DFT results

| Crystal | Space group | Functional | DOS at EF [per eV per atom] |
|---|---|---|---|
| Ca₆AlSb₂ | P6̄2m | r2SCAN+rVV10 | 0.34 |
| NiBi3 | Im-3 | r2SCAN+rVV10 | 0.61 |
| MnAmS3 | Pnma | r²SCAN | 0.51 |
| MgCu₆Al₂ | C2/c | r²SCAN | 0.25 |
| TaCrRh₆ | P4/mmm | r²SCAN | 0.74 |
| ScPd₅Ga | P4/mmm | r²SCAN | 0.37 |
| Sr₆MgGa₂ | Immm | r²SCAN | 0.63 |
| HoIn | Pm3̄m | r²SCAN | 0.46 |
| Ca₄MgAu | C2/c | r²SCAN | 0.81 |
| Ni₉Ge₄B₂ | I4̄2m | r²SCAN | 0.37 |
| BaAuZn | C2/m | r²SCAN | 0.58 |
| La₂YNi₂B₂N₃ | I4/mmm | r²SCAN | 0.48 |